DFT results

W₃MoN₄ (Pmn2₁, #31), neutral interstitial B, 32 atoms per supercell
functional: PBEsol
density of electronic states g(E) within roughly 0.4 eV on either side of the Fermi level: 0.416 states/eV per atom

YAu6Al (C2/m), neutral Y vacancy, 32-atom cell, from the pure elements
functional: PBEsol
E_f: 3.38 eV

Sc2MoO6 (P42/mnm), (001) surface, 13.9 Å film
functional: r2SCAN
calculated energy band gap: 2.07 eV

Co7P4 (P-6m2)
functional: LDA
density of electronic states g(E) within roughly 0.4 eV on either side of the Fermi level: 1.017 states/eV per atom
spin polarization P close to the Fermi level: -23.67 %
maximum local spin moment: 0.655 Bohr magnetons

SnSiGe₂ (Pmc2₁, #26)
functional: PET-MAD-S 1.6 (machine-learned potential)
volume: 24.8 Å^3/atom

Ir₂CoNiAl₄ (P4/mmm, #123), Fe substituting for Ni, substitution level 1/4
functional: r2SCAN+rVV10
density of electronic states g(E) within roughly 0.4 eV on either side of the Fermi level: 0.265 states/eV per atom
spin polarization P close to the Fermi level: 31.34 %
total spin moment ms of the cell: 3.561 Bohr magnetons
maximum local spin moment: 1.002 Bohr magnetons

In₂Ga₃P₅ (I4̄m2, #119), (100)-oriented surface, 7.9-Å-thick slab
functional: r2SCAN
surface energy σ: 0.79 J/m²

V₂CrCo (P4/mmm, #123)
functional: r2SCAN
remark: doubtful
density of electronic states g(E) within roughly 0.2 eV on either side of the Fermi level: 0.810 states/eV per atom
average band velocity magnitude at EF: 2.454 10⁵ m/s
spin polarization P close to the Fermi level: 76.65 %
maximum local spin moment: 1.257 Bohr magnetons

PtNi3Si4 (P21/m), Sb substituting for Si (next to 6 Ni and 2 Si), 1 in 16
functional: r2SCAN+SOC
density of electronic states g(E) within roughly 0.4 eV on either side of the Fermi level: 0.305 states/eV per atom

Co3ZnC (R-3m), Ga substituting for Zn, 1 in 7
functional: r2SCAN
remark: doubtful: the cells may be in different spin or electronic states, so their differences needn't come from the stated change
density of electronic states g(E) within roughly 0.4 eV on either side of the Fermi level: 0.734 states/eV per atom
spin polarization P close to the Fermi level: -41.21 %
total spin moment ms of the cell: 23.4 Bohr magnetons
maximum local spin moment: 1.352 Bohr magnetons

PtIn2 (Fm-3m), As substituting for Pt, 1 in 8
functional: r2SCAN+SOC
ΔE_sub: 0.91 eV

Ca₆TiO₈ (Fm3̄m, #225), neutral Ti antisite on the Ca site, 30 atoms per supercell
functional: r2SCAN
total spin moment ms of the cell: 2 Bohr magnetons
maximum local spin moment: 1.206 Bohr magnetons

SrIrGe3 (I4mm), neutral Ir vacancy, 25-atom cell, from the pure elements
functional: HSE06
remark: doubtful: it includes the strain energy of another functional's geometry
E_f: 2.53 eV

Mg₃AuZn₂ (P4/mmm, #123), (110)-oriented surface, 9.3-Å-thick slab
functional: HSE06
remark: doubtful
density of electronic states g(E) within roughly 0.2 eV on either side of the Fermi level: 0.304 states/eV per atom

BaPtP₂ (P2/m, #10), neutral P monovacancy, 32 atoms per supercell
functional: HSE06
density of electronic states g(E) within roughly 0.4 eV on either side of the Fermi level: 0.110 states/eV per atom

Ru₂AuAl₃ (P4/mmm, #123), (110)-oriented surface, 4.3-Å-thick slab
functional: r2SCAN
density of electronic states g(E) within roughly 0.2 eV on either side of the Fermi level: 0.742 states/eV per atom

AgCrO₃F (C2/m, #12)
functional: r2SCAN+rVV10
remark: doubtful
CBM effective mass: 2.64 mₑ

CsNaPH (P3m1, #156)
functional: HSE06
calculated widest gap in the density of states around EF: 1.909 eV
calculated occupied-unoccupied gap: 1.909 eV

K₂TlCl₃ (Immm, #71), (001)-oriented surface, 13.3-Å-thick slab
functional: r2SCAN+D3(BJ)-ATM
surface energy σ: 0.35 J/m²

CaAl₄ (I4/mmm, #139), Sc substituting for Ca, substitution level 1/9
functional: AM05
density of electronic states g(E) within roughly 0.4 eV on either side of the Fermi level: 0.404 states/eV per atom

ScCoGe, (101̄0) slab, around 11 Å in thickness, indices relative to the ordered structure's axes, outermost Sc exchanged for Hf
functional: PBEsol+DMFT
largest local d moment surviving at long times in the paramagnet: 0.328 Bohr magnetons
largest instantaneous d-shell moment m_inst: 1.475 Bohr magnetons
effective mass enhancement: 1.337

Ba2Zn2SiSn (P-6m2), K substituting for Ba, 1 in 8
functional: HSE06
density of electronic states g(E) within roughly 0.4 eV on either side of the Fermi level: 0.197 states/eV per atom

A15 Cr₃Ge, Mg substituting for Ge, substitution level 1/8
functional: SevenNet-l3i5 (machine-learned potential)
ΔE_sub: 1.67 eV

Pd₃Ni₇ (P6̄m2, #187)
functional: PET-OMat-S (machine-learned potential)
bulk modulus B0: 186 GPa